Computed values

| Crystal | Case | Theory | Remark | Binding energy Eb of the oxygen 1s level with respect to the vacuum level of the surface without adsorbates (calibrated to one measured line) [eV] | O 1s BE shift from the substrate signal [eV] |
|---|---|---|---|---|---|
| amorphous SiO2 with 4.1 F per nm² | O atom (in Cl3MoO; bonded to Mo) of reacted MoOCl4 (split into Cl3MoO (on O) and Cl (on Si)), coverage 0.69 per nm² | PBEsol ΔSCF on r2SCAN+rVV10 geometries | its lab check passed, but had no case like this; one small patch, and a learned potential made the glass; the surface is metastable, as it has a lower form; other products may be lower | 538.37 | -0.40 |